Task: estimate the r2SCAN result for In4HgSeTe2 (space group P2/m).
Answer: density of states within about 0.4 eV of the Fermi level 0.352 states/eV per atom

Task: estimate the r2SCAN result for Mo6PtGa (space group Pm-3).
Answer: density of states within about 0.4 eV of the Fermi level 0.656 states/eV per atom

Q: What does rVV10 give for the Se_{Te} defect (site 1 of 4) in NbWMo2Te8 (space group P-6m2) (1 out of 32) (remark: doubtful: the cells may differ in a second way, such as a distortion that only some of them made, so their differences needn't come from the stated change)?
A: The density of states within about 0.4 eV of the Fermi level is 0.350 states/eV per atom.

Task: estimate the SOGGA result for Sr2Ag3In6 (space group P-62m).
Answer: density of states within about 0.4 eV of the Fermi level 0.412 states/eV per atom

Task: estimate the LAK result for the P_{Te} defect in Hf6FeTe2 (space group P31m) (1 out of 6).
Answer: density of states within about 0.4 eV of the Fermi level 0.598 states/eV per atom

Task: estimate the optPBE-vdW result for LaScRhSi2 (space group I-4m2).
Answer: density of states within about 0.4 eV of the Fermi level 0.452 states/eV per atom

Task: estimate the N12 result for Ni substituting for Cr in CrMnRh4Al2 (space group P4/mmm) (1 in 4).
Answer: density of states within about 0.4 eV of the Fermi level 0.674 states/eV per atom, spin polarisation near the Fermi level 55.37 %, net spin moment of the cell 26.37 μB and largest spin moment on one atom 3.492 μB

Task: estimate the HSE06 result for the Vac_{Zr} (q = 0) defect in Zr2PtNi3Si4 (space group P-4m2) (supercell size: 40 atoms).
Answer: density of states within about 0.4 eV of the Fermi level 0.316 states/eV per atom

Task: estimate the HSE06 result for the Vac_{Ni} (q = 0) defect in NiCuSn2 (space group Pmma) (supercell size: 32 atoms).
Answer: density of states within about 0.4 eV of the Fermi level 0.360 states/eV per atom

Task: estimate the OFR2 result for the Zn_{Au} (q = 0) defect (site 5 of 5) in Au12AgZn3 (space group P4/mmm) (supercell size: 32 atoms).
Answer: density of states within about 0.4 eV of the Fermi level 0.296 states/eV per atom

Q: What does HSE06 give for the Vac_{Au} (q = 0) defect (site 2 of 3) in AuSn3 (space group C2) (supercell size: 32 atoms)?
A: The density of states within about 0.4 eV of the Fermi level is 0.382 states/eV per atom.

Q: What does HSE12s give for the Hf_{Ta} defect (10-fold site) in Ta3S2 (space group I4/mmm) (1 out of 15)?
A: The density of states within about 0.4 eV of the Fermi level is 0.401 states/eV per atom.

Task: estimate the r²SCAN+rVV10 result for Mg7AgSi4 (space group P-1) (short dopant–dopant distance).
Answer: density of states within about 0.4 eV of the Fermi level 0.250 states/eV per atom

Q: What does PBEsol give for the Ag_{Au} defect (site 3 of 3) in Sr2Au4Ga3Al (space group C222) (1 out of 12)?
A: The density of states within about 0.4 eV of the Fermi level is 0.437 states/eV per atom.

Q: What does PBEsol give for WMoRu5Ag (space group Amm2)?
A: The density of states within about 0.4 eV of the Fermi level is 0.765 states/eV per atom.

Task: estimate the r²SCAN+rVV10 result for the Au_{Ag} defect (site 6 of 6) in Ag2Cu (space group P3m1) (1 out of 24).
Answer: density of states within about 0.4 eV of the Fermi level 0.260 states/eV per atom

Task: estimate the AM05 result for La2CuNiRu2Ge4 (space group C222).
Answer: density of states within about 0.4 eV of the Fermi level 0.723 states/eV per atom

Task: estimate the MS-PBEl result for a neutral Al vacancy (site 2 of 2) in V12MnAl3 (space group Pmmm) (32-atom cell).
Answer: density of states within about 0.4 eV of the Fermi level 1.169 states/eV per atom

Task: estimate the r2SCAN result for the La_{Nb} defect in D022 NbAl3 (space group I4/mmm) (1 out of 9).
Answer: density of states within about 0.4 eV of the Fermi level 0.215 states/eV per atom

Task: estimate the HSE06+D3(BJ) result for the I_{Te} defect (site 2 of 5) in Pt4S3Te5 (space group P3m1) (1 out of 20) (remark: doubtful: it relaxed to a cell whose proportions differ from the given one's by over 8%).
Answer: density of states within about 0.4 eV of the Fermi level 0.244 states/eV per atom

Q: What does HSEsol give for Y3C (space group Immm)?
A: The density of states within about 0.4 eV of the Fermi level is 0.815 states/eV per atom.

Q: What does r2SCAN give for Bi substituting for Si in LaW2Si2C (space group P4/mmm) (1 in 8)?
A: The density of states within about 0.4 eV of the Fermi level is 0.417 states/eV per atom.

Q: What does PBEsol give for the Cd_{In} defect (13-fold site) in In8GaSn6 (space group R-3) (1 out of 16)?
A: The density of states within about 0.4 eV of the Fermi level is 0.482 states/eV per atom.

Task: estimate the r2SCAN result for HfPt2NiSi4 (space group Pm).
Answer: density of states within about 0.4 eV of the Fermi level 0.330 states/eV per atom